Calculated properties

phosphosilicate glass (PSG) with P:Si = 1:8 (Si₃₂P₄O₇₄ model), one Ne atom, at one cell's lowest site, centred 2.93 Å from the nearest atom of the undisturbed glass, closest contact Ne to O 2.94 Å by r²SCAN+rVV10 (remark: not checked against measurements; the glass is a bond-switching model) → E(host + dissolved gas) − E(host) − E(free gas) -0.16 eV, zero-point energy correction to the solution energy 0.01 eV
fcc Ir(111) / Al-terminated θ-CuAl2(110) junction, listed from the bottom up, matched at 3:1 surface cells, strained by up to 2%, close-packed rows parallel by PBEsol (remark: the same calculation in r2SCAN missed its lab check; an idealized interface) → work of adhesion between the lower Ir and the upper CuAl₂ 3.75 J m⁻²
reaction Pt(PF3)4(g) + SiH3N(CH3)2(g) → PtSi(s) + HN(CH3)2(g) + 4 PF3(g) + H2(g) by ωB97M-V with measured sublimation enthalpies and rev-vdW-DF2's formation energy of the solid (remark: this method missed its lab check) → enthalpy change of the reaction at 298 K 0.28 eV
a-In₂O₃, O atom (bonded to 4 In; 3.32 Å from the defect) at an O vacancy holding one H (charge +1; as H on metal; the missing O was bonded to 4 In; nearest metals In at 2.0 Å, In at 2.1 Å, In at 2.4 Å, In at 2.4 Å and In at 3.7 Å) by r2SCAN (remark: such values missed their lab check; a learned potential made the glass) → ¹⁷O C_Q -1.22 MHz, asymmetry parameter η of the electric field gradient tensor 0.40